DFT results

Compound & Symmetry & Theory & Surface energy per unit area [J/m2] \\
\hline
Ir$_{3}$Si$_{4}$(100) & Pnma & r2SCAN meta-GGA & 1.66 \\